DFT results

| compound | case | method | remark | result |
|---|---|---|---|---|
| amorphous HfO2 with 6.7 F per nm² | surface F atom (bonded to Hf; accepting an H bond from O; 1.6 Å below the adsorbate-free surface's top heavy atom) beside intact adsorbed H2O, coverage 0.84 per nm² | PBEsol ΔSCF on r²SCAN+rVV10 geometries | its lab check passed, but had no case like this; one small patch, and a learned potential made the glass; the surface is metastable, as it has a lower form; a bond of the surface opens | F 1s BE (vs. E_vac of the adsorbate-free surface, one-point calibration to experiment) 690.91 eV |
| Si(100)-(2×1), with one NH2 and one H on each dimer, and every NH2 on the same side of the row | F atom (bonded to Si of the surface; one of 2 alike) of reacted SF6 (split into F4S (with no bond to the surface) and 2 × F (on Si)), coverage 0.85 per nm² | r²SCAN ΔSCF on r²SCAN+rVV10 geometries | its lab check passed, but had no case like this; other products may be lower | F 1s BE (vs. E_vac of the adsorbate-free surface, one-point calibration to experiment) 689.89 eV |
| ZnO(10-10) (wurtzite), fluorinated, 11.9 F per square nanometre | F atom (bonded to 2 Zn of the surface) of reacted ClF3 (split into ClF2 (on O and Zn) and F (on Zn)), surface coverage 0.75 nm⁻² | PBEsol ΔSCF on r²SCAN+rVV10 geometries | its lab check passed, but had no case like this; the surface is metastable, as it has a lower form; other products may be lower | F 1s BE (vs. E_vac of the adsorbate-free surface, one-point calibration to experiment) 691.17 eV |
| SiO2/Al0.25Ga0.75N (polar faces) | added F atom (bonded to 1 Al at 1.67 Å; 0.8 Å into the amorphous SiO2 from the interface at the metal face (0001) of Al0.25Ga0.75N) at a Ga dangling bond (backed by three N) with added F (charge 0; at the interface at the metal face (0001) of Al0.25Ga0.75N) in a stack | PBEsol ΔSCF on HSE06 geometries | atoms' shifts narrowly missed their lab check; one small model of the interface; the passivant doesn't stay bonded at the defect; the defect has rebonded away from its first site | fluorine 1s core-electron binding energy (ref. Al0.25Ga0.75N VBM, single-line experimental calibration) 682.72 eV |
| bare, unpassivated (100) TiN | F atom (bonded to Si, and to Ti of the surface; one of 2 alike) of intact adsorbed SiF2, surface coverage 0.86 nm⁻² | r²SCAN ΔSCF on r²SCAN+rVV10 geometries | its lab check passed, but had no case like this | EB(F 1s) (EF = 0, calibrated to one experimental line) 686.22 eV |
| bare h-La2O3(0001) | F atom (in F5Mo; bonded to Mo, and to 2 La of the surface; F-Mo 2.07 Å, F-surface La 2.70 to 2.71 Å) of reacted MoF6 (split into F5MoO (with O from the slab, on La) and F (on La)), surface coverage 0.83 nm⁻² | PBEsol ΔSCF on r²SCAN+rVV10 geometries | its lab check passed, but had no case like this; other products may be lower; a little less sure, as it converged slowly | F 1s BE (vs. E_vac of the adsorbate-free surface, one-point calibration to experiment) 689.64 eV |
| bare β-Ga2O3(010) | F atom (bonded to C; F-C 1.33 Å; one of 3 alike) of intact adsorbed hexafluoroacetylacetone (enol), coverage 0.73 per nm² | HSE06 ΔSCF on r²SCAN+rVV10 geometries | its lab check passed, but had no case like this; the surface is metastable, as it has a lower form; at best metastable, as a reacted form is lower; a bond of the surface opens | F 1s BE (vs. E_vac of the adsorbate-free surface, one-point calibration to experiment) 693.81 eV |
| amorphous SiO2 on amorphous InGaZnO4 | added F atom (bonded to 1 Ga at 1.91 Å and 1 In at 2.20 Å with an angle of 154°; 6.4 Å into the amorphous InGaZnO4 from the interface) at an O vacancy with added F (charge +1; 6.4 Å into the amorphous InGaZnO4 from the interface) in a stack | r²SCAN ΔSCF on HSE06 geometries | atoms' shifts narrowly missed their lab check; one small model of the interface | F 1s peak position (binding energy, amorphous InGaZnO4 VBM at zero, calibrated to one experimental peak) 683.94 eV |
| hydroxylated anatase TiO2(001), with 4.7 terminal OH per nm² | F atom (bonded to 2 Ti of the surface) of reacted NF3 (split into NO (with O from the slab, with no bond to the surface) and 3 × F (on Ti)), coverage 0.78 per nm² | PBEsol ΔSCF on r²SCAN+rVV10 geometries | its lab check passed, but had no case like this; the real surface's full reconstruction is left out; other products may be lower | F 1s BE (vs. E_vac of the adsorbate-free surface, one-point calibration to experiment) 690.38 eV |
| AlN(10-10) with 1 ML of OH on Al and 1 ML of H on N (1 ML = one per top-layer atom of that element) | F atom (in F6W; bonded to W; one of 4 alike) of reacted WF6 (turned into F6OW (with O from the slab, on Al)), surface coverage 1.08 nm⁻² | PBEsol ΔSCF on r²SCAN+rVV10 geometries | its lab check passed, but had no case like this; the surface is metastable, as it has a lower form; other products may be lower | F 1s BE (vs. E_vac of the adsorbate-free surface, one-point calibration to experiment) 690.34 eV |
| bare Ti(0001) surface | F atom (in C5HF4O2; bonded to C; one of 4 alike) of reacted hexafluoroacetylacetone (enol) (split into C5HF4O2 (on Ti), 2 × F (on Ti) and H (on Ti)), surface coverage 0.84 nm⁻² | PBEsol ΔSCF on r²SCAN+rVV10 geometries | its lab check passed, but had no case like this; other products may be lower | EB(F 1s) (EF = 0, calibrated to one experimental line) 687.92 eV |
| bare (111) surface of cubic bixbyite In2O3 | F atom (bonded to Mo, and to In of the surface; one of 2 alike) of intact adsorbed MoF6, surface coverage 0.56 nm⁻² | HSE06 ΔSCF on r²SCAN+rVV10 geometries | its lab check passed, but had no case like this; partly dissociated, with a bond stretched by over 18%; at best metastable, as a reacted form is lower; a bond of the surface opens | F 1s BE (vs. E_vac of the adsorbate-free surface, one-point calibration to experiment) 689.01 eV |
| Si0.5Ge0.5(100)-2×1 with 1 ML of Cl (one on every dimer atom) | F atom (bonded to Si of the surface; F-surface Si 1.63 Å) of reacted F2 (split into 2 × F (on Si)), surface coverage 0.82 nm⁻² | HSE06 ΔSCF on r²SCAN+rVV10 geometries | one random arrangement of the alloy; other products may be lower | F 1s BE (vs. E_vac of the adsorbate-free surface, one-point calibration to experiment) 691.47 eV |
| adsorbate-free Ge(100) with buckled Ge-Ge dimers in a p(2×2) arrangement | F atom (in F4W; bonded to W; F-W 1.84 Å; one of 2 alike) of the adsorbed product of the step WF5* → WF4* + F* (earlier: WF6 dissociates at its bond to F), surface coverage 0.78 nm⁻² | PBEsol ΔSCF on r²SCAN+rVV10 geometries | its lab check passed, but had no case like this; the product may have lower forms; less sure, as electrons probably drifted into a level that the hole pulls down | F 1s BE (vs. E_vac of the adsorbate-free surface, one-point calibration to experiment) 689.56 eV |
| bare W(110) surface | F atom (bonded to 2 W of the surface; one of 2 alike) of reacted SF4 (split into S (on W) and 4 × F (on W)), surface coverage 0.88 nm⁻² | RPBE ΔSCF on r²SCAN+rVV10 geometries | its lab check passed, but had no case like this; other products may be lower | EB(F 1s) (EF = 0, calibrated to one experimental line) 684.45 eV |
| bare Ru(0001) surface | F atom (bonded to Ti, and to Ru of the surface; F-Ti 1.93 Å, F-surface Ru 2.19 Å; one of 2 alike) of intact adsorbed TiF4, surface coverage 0.99 nm⁻² | PBEsol ΔSCF on r²SCAN+rVV10 geometries | its lab check passed, but had no case like this | EB(F 1s) (EF = 0, calibrated to one experimental line) 683.76 eV |
| Al2O3/As-terminated In0.5Ga0.5As(001) | added F atom (bonded to 1 Al at 1.70 Å; 0.9 Å into the amorphous Al2O3 from the interface) at an As dangling bond (backed by one As, one Ga and one In) with added F (charge -2; at the interface) in a stack | PBEsol ΔSCF on HSE06 geometries | atoms' shifts narrowly missed their lab check; one small model of the interface; the alloy is an ordered stand-in; the passivant doesn't stay bonded at the defect; the defect has rebonded away from its first site | fluorine 1s core-electron binding energy (ref. In0.5Ga0.5As VBM, single-line experimental calibration) 683.53 eV |
| clean (0001) surface of β-Si3N4 | F atom (in F4Mo; bonded to Mo; F-Mo 1.83 Å; one of 2 alike) of reacted MoF6 (split into F3Mo (on N) and 3 × F (on Si)), surface coverage 0.67 nm⁻² | r²SCAN ΔSCF on r²SCAN+rVV10 geometries | its lab check passed, but had no case like this; the surface is metastable, as it has a lower form; other products may be lower; less sure, as electrons probably drifted into a level that the hole pulls down | F 1s BE (vs. E_vac of the adsorbate-free surface, one-point calibration to experiment) 691.22 eV |
| Si-terminated (0001) surface of 4H-SiC with one hydrogen atom adsorbed on each terminal Si | F atom (bonded to Si of the surface; accepting an H bond from F) of reacted F2 (split into F (on Si) and HF (with H from the slab, with no bond to the surface)), surface coverage 1.02 nm⁻² | HSE06 ΔSCF on r²SCAN+rVV10 geometries | other products may be lower | F 1s BE (vs. E_vac of the adsorbate-free surface, one-point calibration to experiment) 691.29 eV |
| (101)-oriented α-cristobalite SiO2 with a single-silanol surface concentration of 4.9 × 10¹⁴ cm⁻² | F atom (in F4HO2W; bonded to W; accepting 2 H bonds from O; one of 4 alike) of the adsorbed product of the step O-WF5* + H2O2 → O-WF4(OOH)* + HF (earlier: WF6 binds at O-H and loses F as HF), surface coverage 0.61 nm⁻² | HSE06 ΔSCF on r²SCAN+rVV10 geometries | its lab check passed, but had no case like this; the product may have lower forms | F 1s BE (vs. E_vac of the adsorbate-free surface, one-point calibration to experiment) 691.41 eV |
| MgO(111) (hydroxylated, bridging OH: 13.1 nm⁻²) | F atom (in F5W; bonded to W; accepting 2 H bonds from O; one of 5 alike) of reacted WF6 (split into F5OW (with O from the slab, with no bond to the surface) and F (on Mg)), surface coverage 1.09 nm⁻² | HSE06 ΔSCF on r²SCAN+rVV10 geometries | its lab check passed, but had no case like this; other products may be lower | F 1s BE (vs. E_vac of the adsorbate-free surface, one-point calibration to experiment) 687.87 eV |
| SiO2 on (001) silicon | added F atom (bonded to 2 Si at 1.68 to 1.77 Å with an angle of 167°; 0.3 Å into the amorphous SiO2 from the interface) at a regular Si-Si bond with added F (charge +1; 0.2 Å into the amorphous SiO2 from the interface) in a stack | PBEsol ΔSCF on HSE06 geometries | atoms' shifts narrowly missed their lab check; one small model of the interface | F 1s BE (vs. Si VBM, calibrated to one measured peak) 688.90 eV |
| distorted form of the adsorbate-free c-TaN(100) surface | F atom (bonded to B, and to Ta of the surface; one of 2 alike) of intact adsorbed BF3, surface coverage 0.65 nm⁻² | RPBE ΔSCF on r²SCAN+rVV10 geometries | its lab check passed, but had no case like this; the thin slab distorts; the surface is metastable, as it has a lower form; the slab is probably too thin, so it may be 0.4 eV off | EB(F 1s) (EF = 0, calibrated to one experimental line) 686.91 eV |
| bare Ir(111) surface | F atom (bonded to Ta, and to Ir of the surface; one of 2 alike) of intact adsorbed TaF5, surface coverage 0.98 nm⁻² | r²SCAN ΔSCF on r²SCAN+rVV10 geometries | its lab check passed, but had no case like this | EB(F 1s) (EF = 0, calibrated to one experimental line) 683.98 eV |
| interface model of orthorhombic Hf0.5Zr0.5O2(100) on a-SiO2 | added F atom (bonded to 1 Hf at 1.92 Å; 0.7 Å into the amorphous SiO2 from the interface) at an O vacancy with added 2 F (charge 0; at the interface) in a stack | HSE06 ΔSCF | atoms' shifts narrowly missed their lab check; one small model of the interface; the alloy is an ordered stand-in | core-level F 1s binding energy (from the valence band maximum of orthorhombic Hf0.5Zr0.5O2, calibrated to one measured line) 680.47 eV |
| bare, unpassivated (10-10) GaN | F atom (bonded to W; F-W 1.95 Å; one of 2 alike) of intact adsorbed WF6, surface coverage 1.01 nm⁻² | r²SCAN ΔSCF on r²SCAN+rVV10 geometries | its lab check passed, but had no case like this; partly dissociated, with a bond stretched by over 18%; less sure, as electrons probably drifted into a level that the hole pulls down | F 1s BE (vs. E_vac of the adsorbate-free surface, one-point calibration to experiment) 689.78 eV |
| bare Ta(110) surface | F atom (bonded to 3 Ta of the surface) of reacted HF (split into F (on Ta) and H (on Ta)), surface coverage 0.81 nm⁻² | PBEsol ΔSCF on r²SCAN+rVV10 geometries | its lab check passed, but had no case like this; other products may be lower | EB(F 1s) (EF = 0, calibrated to one experimental line) 685.39 eV |